Simulation summary

| Formula | Space group | System | Functional | Remark | Result |
|---|---|---|---|---|---|
| alpha-quartz silicon(IV) oxide | P3<sub>2</sub>21, No. 154 | C–H complex (C<sub>O</sub>–H<sub>i</sub>), charge 0, C1 symmetry, local vibrational mode: the highest of 2, mainly a stretch of C-H | r2SCAN meta-GGA | - | share of the mode's kinetic energy (on the defect's H) 0.93; share of the mode's kinetic energy (on the defect's C) 0.07; angle of the motion from the c axis (for the defect's H) 75 degrees |
| monoclinic ordered Hf<sub>0.5</sub>Zr<sub>0.5</sub>O<sub>2</sub> | Pc, No. 7 | H–O complex (H<sub>i</sub>–O<sub>i</sub>), polar orthorhombic phase, Hf and Zr in alternate (001) planes, charge -1, at a 3-fold site of O, C1 symmetry, local vibrational mode: the 2nd highest of 3 found about its light atoms, a bend or wag of H across its bond to O | r2SCAN meta-GGA | further local modes may be missing | share of the mode's kinetic energy (on the defect's H) 0.94; share of the mode's kinetic energy (on the defect's O) 0.05 |
| 4H-carborundum | P6<sub>3</sub>mc, No. 186 | C–C complex (C<sub>i</sub>–C<sub>i</sub>), 4H polytype, charge +2, Cs symmetry, local vibrational mode: the 2nd highest of 4 | r2SCAN meta-GGA | - | share of the mode's kinetic energy (on the other of the defect's two C) 0.38; share of the mode's kinetic energy (on a C 1.41 Å from the defect's C) 0.30; share of the mode's kinetic energy (on a C 1.36 Å from the defect's C) 0.22; share of the mode's kinetic energy (on one of the defect's two C) 0.09; angle of the motion from the c axis (for the other of the defect's two C) 51 degrees |
| o-hafnium(IV) oxide | Pca2<sub>1</sub>, No. 29 | Si–Si complex (Si<sub>Hf</sub>–Si<sub>Hf</sub>), charge 0, C1 symmetry, local vibrational mode: the 2nd highest of 2 found about its light atoms, mostly of atoms other than the defect's Si and Si | r2SCAN meta-GGA | less sure, as it changed much in a smaller cell; may lie within the host's longitudinal optical band | share of the mode's kinetic energy (on an O 1.78 Å from the defect's Si) 0.36; share of the mode's kinetic energy (on an O 1.86 Å from the defect's Si) 0.28; share of the mode's kinetic energy (on an O 1.73 Å from the defect's Si) 0.05; share of the mode's kinetic energy (on an O 1.71 Å from the defect's Si) 0.03 |
| wurtzite GaN | P63mc | In on Ga's site next to interstitial H, charge +1, Cs symmetry, local vibrational mode: the 2nd highest of 6, a bend or wag of H across its bond to N | r2SCAN meta-GGA | - | share of the mode's kinetic energy (on the defect's H) 0.95; angle of the motion from the c axis (for the defect's H) 19 degrees |
| diamond cubic elemental silicon | - | substitutional Be (Be<sub>Si</sub>), charge -1, C3v but nearly Td symmetry, local vibrational mode: the 2nd highest of 2, degenerate | r2SCAN meta-GGA | less sure, as it changed much in a smaller cell | share of the mode's kinetic energy (on the defect's Be) 0.48; share of the mode's kinetic energy (on a Si 2.22 Å from the defect's Be, the higher in share of 2 such) 0.06; share of the mode's kinetic energy (on a Si 2.22 Å from the defect's Be, the lower in share of 2 such) 0.05; share of the mode's kinetic energy (on a Si 2.29 Å from the defect's Be) 0.02; angle of the motion from a ⟨110⟩ direction (for the defect's Be) 1 degrees |
| zincite (zinc monoxide) | - | Li–N complex (Li<sub>Zn</sub>–N<sub>O</sub>), charge -1, C3v symmetry, local vibrational mode: the 2nd highest of 4, 2-fold degenerate, in a phonon gap | r2SCAN meta-GGA | - | share of the mode's kinetic energy (on a nearby Zn, the 2nd highest in share of 4 such) 0.04; share of the mode's kinetic energy (on a nearby Zn, the 3rd highest in share of 4 such) 0.04; share of the mode's kinetic energy (on a nearby Zn, the 4th highest in share of 4 such) 0.03; share of the mode's kinetic energy (on a Zn 1.92 Å from the defect's N) 0.02 |
| sapphire (aluminum(III) oxide) | - | Y–H complex (Y<sub>Al</sub>–H<sub>i</sub>), charge +1, C1 symmetry, local vibrational mode: the 3rd highest of 3, a bend or wag of H across its bond to O | r2SCAN meta-GGA | may lie within the host's longitudinal optical band | share of the mode's kinetic energy (on the defect's H) 0.49; share of the mode's kinetic energy (on an O 0.99 Å from the defect's H) 0.07; angle of the motion from the c axis (for the defect's H) 78 degrees |
| diamond-cubic germanium | Fd-3m, No. 227 | N–S complex (N<sub>Ge</sub>–S<sub>Ge</sub>), at the measured lattice, charge +1, C3v symmetry, local vibrational mode: the only one, 2-fold degenerate | r2SCAN meta-GGA | - | share of the mode's kinetic energy (on the defect's N) 0.92; share of the mode's kinetic energy (on a Ge 1.94 Å from the defect's N, the highest in share of 3 such) 0.03; share of the mode's kinetic energy (on a Ge 1.94 Å from the defect's N, the 2nd highest in share of 3 such) 0.03; share of the mode's kinetic energy (on a Ge 1.94 Å from the defect's N, the 3rd highest in share of 3 such) 0.03 |
| beta-trisilicon tetranitride | P6<sub>3</sub>/m, No. 176 | C–O complex (C<sub>N</sub>–O<sub>i</sub>), charge +2, C1 symmetry, local vibrational mode: the highest of 2, shared by the defect's O and C | r2SCAN meta-GGA | - | share of the mode's kinetic energy (on the defect's C) 0.64; share of the mode's kinetic energy (on the defect's O) 0.26; share of the mode's kinetic energy (on a Si 1.85 Å from the defect's C) 0.02; angle of the motion from the c axis (for the defect's C) 75 degrees |